Task: estimate the r²SCAN+rVV10 result for Fm-3m SrF2(111) on monolayer WS2 (remark: an idealized interface; this method failed its lab check).
Answer: reciprocal of the frozen-ion interface capacitance per unit area 8.8 m²/F and added EOT (electronic response only) 3.1 Å

Q: What does r²SCAN+rVV10 give for the orthorhombic SrHfO<sub>3</sub>(010)/fcc Rh(100) interface (remark: an idealized interface; this method failed its lab check)?
A: The reciprocal of the frozen-ion interface capacitance per unit area is -1.9 m²/F and the added EOT (electronic response only) is -0.7 Å.

Task: estimate the r²SCAN+rVV10 result for the trigonal Mg(OH)<sub>2</sub>(0001)/fcc Ni(111) interface (remark: an idealized interface; this method failed its lab check).
Answer: reciprocal of the frozen-ion interface capacitance per unit area 0.6 m²/F and added EOT (electronic response only) 0.2 Å

Q: What does r²SCAN+rVV10 give for the epitaxial SrHfO<sub>3</sub>/Ge(001) interface, with 0 added O atoms (remark: an idealized interface; not checked against measurements)?
A: The reciprocal of the frozen-ion interface capacitance per unit area is 8.9 m²/F and the added EOT (electronic response only) is 3.1 Å.

Q: What does r²SCAN+rVV10 give for the rock-salt MgO(100)/hexagonal Co(0001) interface (remark: an idealized interface; this method failed its lab check)?
A: The reciprocal of the frozen-ion interface capacitance per unit area is -1.3 m²/F and the added EOT (electronic response only) is -0.4 Å.

Q: What does r²SCAN+rVV10 give for the hexagonal BeO(11-20)/cubic HfN(100) interface (remark: an idealized interface; this method failed its lab check)?
A: The reciprocal of the frozen-ion interface capacitance per unit area is 2.8 m²/F and the added EOT (electronic response only) is 0.9 Å.

Task: estimate the r²SCAN+rVV10 result for Pca21 HfO2(110) on Pm-3m FeCo(110) (remark: an idealized interface; this method failed its lab check).
Answer: reciprocal of the frozen-ion interface capacitance per unit area -0.4 m²/F and added EOT (electronic response only) -0.1 Å

Q: What does r²SCAN+rVV10 give for the orthorhombic Si<sub>2</sub>CN<sub>4</sub>(100)/cubic FeCo(110) interface (remark: an idealized interface; this method failed its lab check)?
A: The reciprocal of the frozen-ion interface capacitance per unit area is -2.8 m²/F and the added EOT (electronic response only) is -1.0 Å.

Task: estimate the r²SCAN+rVV10 result for the orthorhombic YF<sub>3</sub>(010)/δ-NbN(100) interface (remark: an idealized interface; this method failed its lab check).
Answer: reciprocal of the frozen-ion interface capacitance per unit area 0.6 m²/F and added EOT (electronic response only) 0.2 Å

Q: What does r²SCAN+rVV10 give for the orthorhombic AlGaN<sub>2</sub>(010)/bcc Ta(100) interface (remark: an idealized interface; this method failed its lab check)?
A: The reciprocal of the frozen-ion interface capacitance per unit area is -1.7 m²/F and the added EOT (electronic response only) is -0.6 Å.

Task: estimate the r²SCAN+rVV10 result for the monoclinic HfZrO<sub>4</sub>(102)/fcc Au(111) interface (remark: an idealized interface; this method failed its lab check).
Answer: reciprocal of the frozen-ion interface capacitance per unit area 2.5 m²/F and added EOT (electronic response only) 0.9 Å

Q: What does r²SCAN+rVV10 give for the trigonal Si<sub>3</sub>N<sub>4</sub>(10-10)/fcc Rh(110) interface (remark: an idealized interface; this method failed its lab check)?
A: The reciprocal of the frozen-ion interface capacitance per unit area is -3.0 m²/F and the added EOT (electronic response only) is -1.0 Å.

Task: estimate the r²SCAN+rVV10 result for P3221 SiO2(10-10) on Fm-3m Al(111) (remark: an idealized interface; this method failed its lab check).
Answer: reciprocal of the frozen-ion interface capacitance per unit area -1.5 m²/F and added EOT (electronic response only) -0.5 Å

Task: estimate the r²SCAN+rVV10 result for the cubic C(100)/tetragonal MoO<sub>2</sub>(001) interface (remark: an idealized interface; this method failed its lab check).
Answer: reciprocal of the frozen-ion interface capacitance per unit area -0.4 m²/F and added EOT (electronic response only) -0.1 Å

Q: What does r²SCAN+rVV10 give for the cubic ZrO<sub>2</sub>(111) (distorted by relaxation)/fcc Pd(111) interface (remark: an idealized interface; this method failed its lab check)?
A: The reciprocal of the frozen-ion interface capacitance per unit area is 0.1 m²/F and the added EOT (electronic response only) is 0.0 Å.

Task: estimate the r²SCAN+rVV10 result for the cubic LaAlO<sub>3</sub>(110) (distorted by relaxation)/rutile RuO<sub>2</sub>(100) interface (remark: an idealized interface; this method failed its lab check).
Answer: reciprocal of the frozen-ion interface capacitance per unit area 1.4 m²/F and added EOT (electronic response only) 0.5 Å

Task: estimate the r²SCAN+rVV10 result for the trigonal La<sub>2</sub>O<sub>3</sub>(01-11) (distorted by relaxation)/cubic FeCo(110) interface (remark: an idealized interface; this method failed its lab check).
Answer: reciprocal of the frozen-ion interface capacitance per unit area 0.8 m²/F and added EOT (electronic response only) 0.3 Å

Task: estimate the r²SCAN+rVV10 result for the cubic LaAlO<sub>3</sub>(110) (distorted by relaxation)/graphene interface (remark: an idealized interface; this method failed its lab check).
Answer: reciprocal of the frozen-ion interface capacitance per unit area 12.5 m²/F and added EOT (electronic response only) 4.3 Å

Task: estimate the r²SCAN+rVV10 result for the cubic ZrO<sub>2</sub>(111) (distorted by relaxation)/cubic TaC(100) interface (remark: an idealized interface; this method failed its lab check).
Answer: reciprocal of the frozen-ion interface capacitance per unit area 0.0 m²/F and added EOT (electronic response only) 0.0 Å

Q: What does r²SCAN+rVV10 give for P63mc BeO(10-10) on Fm-3m TiN(100) (remark: an idealized interface; this method failed its lab check)?
A: The reciprocal of the frozen-ion interface capacitance per unit area is 2.0 m²/F and the added EOT (electronic response only) is 0.7 Å.

Q: What does r²SCAN+rVV10 give for the cubic ZrO<sub>2</sub>(110) (distorted by relaxation)/hexagonal Ti(0001) interface (remark: an idealized interface; this method failed its lab check)?
A: The reciprocal of the frozen-ion interface capacitance per unit area is -3.5 m²/F and the added EOT (electronic response only) is -1.2 Å.

Task: estimate the r²SCAN+rVV10 result for the trigonal Si<sub>3</sub>N<sub>4</sub>(10-10)/fluorite-type NiSi<sub>2</sub>(110) interface, which rearranged (remark: an idealized interface; this method failed its lab check).
Answer: reciprocal of the frozen-ion interface capacitance per unit area 0.0 m²/F and added EOT (electronic response only) 0.0 Å

Task: estimate the r²SCAN+rVV10 result for the cubic MgAl<sub>2</sub>O<sub>4</sub>(100)/fcc Al(100) interface (remark: an idealized interface; this method failed its lab check).
Answer: reciprocal of the frozen-ion interface capacitance per unit area 1.7 m²/F and added EOT (electronic response only) 0.6 Å

Q: What does r²SCAN+rVV10 give for Pm-3m BaZrO3(100) on P63/mmc Ru(10-10) (remark: an idealized interface; this method failed its lab check)?
A: The reciprocal of the frozen-ion interface capacitance per unit area is -2.3 m²/F and the added EOT (electronic response only) is -0.8 Å.